Calculated properties

Task: estimate the rev-vdW-DF2 result for the CH3C(CH)N/Co(0001) adsorption system.
Answer: total net Bader charge summed over the adsorbate atoms -0.99 e, adsorption-induced work function shift Δφ for a surface area of 0.85 nm² per adsorbate -0.73 eV and highest-frequency harmonic mode of the adsorbate 3034 cm^-1

Q: What does ωB97X-D3(BJ) give for gaseous Ta(OEt)2 (name: diethoxotantalum) (remark: a ground state's spin is unsure)?
A: The ZPE is 3.849 eV.

Task: estimate the optB88-vdW//r2SCAN+rVV10 result for the reaction [C4H9S]* + MoCl5 → Cl* + [C4H9S]MoCl4 at a full inhibitor layer of butanethiol (bound by BuSH + OH* → C4H9S* + H2O; 3.3 per nm²) on a-HfO2 slab with 6.7 surface OH per nm² (simulation cell cross-section 1.19 nm²) (remark: not checked against measurements; in the adsorbed product the ligand only bridges to the surface; one patch of a glass that a learned potential made).
Answer: reaction energy with the products still adsorbed, referenced to the separated reactants -1.82 eV

Task: estimate the PBE0-D3(BJ)//ωB97X-D3(BJ) result for the gas-phase DEA reaction GaCl(OH) + e⁻ → Ga(OH) + Cl⁻ (remark: not checked against measurements).
Answer: thermochemical threshold at 0 K -1.29 eV

Q: What does transition-state theory on HSE06-D3(BJ)//r2SCAN+rVV10 give for tetrakis(dimethylamido)hafnium adsorbed on a full inhibitor layer of 3-hexyne (bound by hexyne + H* → C6H11*; 2.8 per nm²) on Cu2O(100) with 5.6 bridging OH per nm² (a model of copper's native oxide) (1.43 nm² cell, gas at 10 Pa) (remark: not checked against measurements; with estimated vibrations)?
A: The log₁₀ of the equilibrium fractional surface coverage of the undissociated molecule at 250 °C, reactions excluded is -10.4.

Q: What does optB88-vdW//r2SCAN+rVV10 give for the reaction triazole → C2H2N3* + H* (by C-H scission; triazole = 1,2,4-triazole) on bare Cu(111) surface (simulation cell cross-section 0.88 nm²) (remark: r2SCAN+rVV10 missed its lab check on barriers)?
A: The ΔE‡ (from the adsorbed state) is 1.31 eV and the transition-state energy relative to the separated reactants is 0.50 eV.

Task: estimate the r2SCAN+rVV10//rev-vdW-DF2 result for the reaction Ru(Me-amd)* → Ru* + Me-amd* on Ru(0001) (Me-amd: N,N'-dimethylacetamidinate) (remark: the same calculation in rev-vdW-DF2 missed its lab check).
Answer: activation barrier relative to the adsorbed reactant 0.27 eV

Q: What does r2SCAN+rVV10 give for wurtzite Al0.67Sc0.33N with Ga on 8.33% of the cation sites ((0001) film at +1% biaxial strain, one quasi-random Al28Sc16Ga4N48 cell, single domain) (remark: not checked against measurements)?
A: The stiffness coefficient C11 is 301 GPa, the stiffness coefficient C12 is 145 GPa, the stiffness coefficient C13 is 131 GPa, the stiffness coefficient C33 is 187 GPa and the stiffness coefficient C44 is 107 GPa.

Task: estimate the r2SCAN+rVV10//rev-vdW-DF2 result for the elementary step *RhCl(PF3)2 + *AlH2 → *Rh(PF3)2 + *AlH2Cl on the Rh(111) surface (remark: the same calculation in rev-vdW-DF2 missed its lab check; a bond is so stretched that an adsorbate may be little more than its pieces; the slab's lower magnetic state isn't used).
Answer: ΔE‡ from the separately adsorbed reactants 0.35 eV

Task: estimate the DD-RSH-CAM result for a niobium-on-aluminum substitution in cubic AlAs (remark: less sure for a partly filled d or f shell).
Answer: ε(0/+) − E_v 0.69 eV and E_c − ε(0/+) 1.54 eV

Q: What does optB88-vdW//r2SCAN+rVV10 give for the reaction Ru(tmm)(CO)3 → Ru(tmm)(CO)2* + CO (Ru(tmm)(CO)3 = tricarbonyl(trimethylenemethane)ruthenium) at a full inhibitor layer of benzoic acid (bound by PhCOOH + OH* → C7H5O2* + H2O; 0.7 per nm²) on methylated a-SiO2 slab modeling SiOCH, bearing 2.8 Si-CH3 groups and 1.4 OH groups per nm² (simulation cell cross-section 1.45 nm²) (remark: not checked against measurements; one patch of a glass that a learned potential made; the slab may have a lower form)?
A: The transition-state energy relative to the separated reactants is 0.81 eV, the ΔE‡ (from the adsorbed state) is 1.61 eV, the transition-state energy difference between the inhibited and uninhibited surfaces (inhibited − uninhibited, each at its best site) is -0.13 eV, the reaction energy with the products still adsorbed, referenced to the separated reactants is 0.42 eV and the reaction energy between isolated reactants and isolated products is 0.88 eV.

Q: What does optB86b-vdW on r2SCAN geometries give for interstitial cobalt (Co_i) diffusion in Ta2C (P-3m1, #164) (remark: not checked against measurements)?
A: The E_m in the (001) plane is 2.45 eV, the upper bound on the 3D migration barrier is 3.57 eV and the formation energy of the highest transition state for Co migration, referenced to bulk Co is 6.17 eV.

Task: estimate the r2SCAN result for Si3Ge (P-4m2) at a substitutional Sn doping level of 1.5×10²¹/cm³ (12.5% of Ge positions) (ordered alloy supercell, periodic charge-neutral doping, pristine r2SCAN lattice constants, SOC not included) (remark: not checked against measurements).
Answer: energy of the conduction valley at 0.33 of the way from Γ to Z relative to the band edge (undoped host) 0.189 eV and change on doping in the energy of the conduction valley at 0.33 of the way from Γ to Z relative to the band edge 0.021 eV

Q: What does RPBE-D3//r2SCAN+rVV10 give for AlMe3 on F-terminated Si(100)-(2×1) with one F per dimer atom (molecular adsorption, coverage 0.85 nm⁻²) (remark: not checked against measurements; counts from the monomer, though the vapour can be largely dimers; at best metastable, as a reacted form is lower in r2SCAN+rVV10)?
A: The adsorption energy, defined as E(adsorbate/surface) − E(surface) − E(free adsorbate) is -0.28 eV.

Task: estimate the LAK result for an O vacancy in a stack of monoclinic HfO2(010) between TiN(001) electrodes with 3.7 more O per nm² (4.3 Å from the electrode's outer plane at interface 1, in the monoclinic HfO2, at a site bonded to 4 Hf, 9.4×10¹³ per cm²) (remark: one site in one model; includes a wider rearrangement of the stack; only its sign was checked against measurements).
Answer: Δφ_bn (positive if EWF rises) -0.22 eV

Task: estimate the RPBE//r2SCAN+rVV10 result for the removal of one surface atom as RuCl(g) on initially bare RuO2(110), after replacing 3.4 O per nm² by 2 Cl each (1.18 nm² cell) (remark: not checked against measurements; an upper bound; its electronic state is in doubt).
Answer: lowest removal energy found among the sites, with any ligands supplied by the surface 5.26 eV

Q: What does CCSD(T)//ωB97X-D3(BJ) give for the gas-phase dissociative electron attachment e⁻ + B(CO) → B⁻ + CO (remark: not checked against measurements)?
A: The thermochemical threshold at 0 K is 0.49 eV.

Q: What does r2SCAN on r2SCAN+rVV10 geometries give for a surface Si atom (bonded to H, Si and 4 Ti; level with the adsorbate-free surface's top heavy atom) beside reacted H2S (split into SH (on Si and Ti) and H (on Si and Ti)) on bare C54-TiSi2(001) (coverage 0.64 per nm²) (remark: the thin slab distorts; the surface is metastable, as it has a lower form; other products may be lower)?
A: The ground-state Bader charge of Si is 0.01 e and the Bader charge of Si with the core hole (hole charge included) is -0.63 e.

Q: What does HSE06 on r2SCAN+rVV10 geometries give for the tetragonal P42/nmc phase of HfO2 with La (6.25% of cation sites) and Gd (6.25% of cation sites), charge-balanced by vacancies on 3.12% of the O sublattice (relaxed lattice parameters and positions (zero stress), one Hf28La2Gd2O62 SQS, no configurational averaging) (remark: the same calculation in r2SCAN+rVV10 missed its lab check; the tetragonal cell is distorted, and is tetragonal only on average)?
A: The relative energy with respect to the ferroelectric Pca2_1 phase is -16.0 meV per formula unit.

Q: What does r2SCAN+rVV10//rev-vdW-DF2 give for the reaction CH4* → CH3* + H* on Ir(111) precovered with 5.8 CH3C per nm² (1.03 nm² cell) (remark: not checked against measurements)?
A: The reaction energy relative to isolated adsorbed species, without coadsorbate interactions is 0.00 eV.

Q: What does PBEsol on HSE06 geometries give for Cr on Si's site in 4H-SiC (P63mc) (4H polytype, charge 0, spin 1, on the quasi-cubic site of Si, about C3v symmetry, nucleus: C with 3 Si at 1.87 to 1.88 Å and 1 Cr at 1.94 Å, 1.94 Å from the atom with the most spin, mean of 3 alike)?
A: The carbon-13 contact hyperfine coupling is -14.9 MHz, the ¹³C anisotropic hyperfine parameter b (A∥ = a + 2b) is -0.47 MHz and the Voronoi spin population of the atom is -0.025 electrons.

Q: What does HSE06 give for silicon at an interstitial site in corundum (Al2O3) (minimum-energy geometry along the jump path) (remark: depends on the cell's size; a rival form or path lies close; not checked against measurements)?
A: The lowest principal value of the elastic dipole tensor for q = +4, E_F = E_VBM (positive = expansive) is 6.0 eV, the elastic dipole tensor, middle principal component, q = +4, E_F at VBM, positive if the defect expands the lattice is 6.0 eV and the largest principal value of the elastic dipole tensor in charge state +4 with the Fermi level at the VBM (positive for lattice expansion) is 58.4 eV.

Task: estimate the LDA result for B-La co-doped wurtzite AlN with 12.5% B and 12.5% La on the cation sites (relaxed lattice parameters and positions (zero stress), one Al36B6La6N48 SQS, no configurational averaging) (remark: not checked against measurements).
Answer: a lattice parameter 3.176 Å and cell length c 5.010 Å

Task: estimate the ωB97X-D3(BJ) result for gaseous RhMe(CO)2⁻ (doublet, anion of: dicarbonyl(methyl)rhodium).
Answer: lowest CO ligand spin population (Hirshfeld) 0.07 and highest Hirshfeld spin density on any one CO ligand 0.22